First-principles data

Q: What does r2SCAN+rVV10 give for the reaction Mo(NtBu)2(NMe2)2 → C12H29MoN4* + H* (by C-H scission, with the H going to the surface's N; Mo(NtBu)2(NMe2)2 = bis(tert-butylimido)bis(dimethylamido)molybdenum) on bare TiN(100) (1.78 nm² cell) (remark: other bonds change too; the product is barely a minimum)?
A: The product-state length of the newly formed H–N bond is 1.06 Å.